DFT results

- Hf3Rh3Si2Ge in No. 174: DFT (LDA) (remark: doubtful: it includes the strain energy of another functional's geometry) alloy formation enthalpy from the P-62m parent compounds HfRhGe and HfRhSi -9.231 meV/atom
- Hf3Rh3SiGe2 in No. 174: MACE-MPA-0 (machine-learned potential) (remark: doubtful: the cell and its end members may not have kept one structure) alloy formation enthalpy from the P-62m parent compounds HfRhGe and HfRhSi 4.136 meV/atom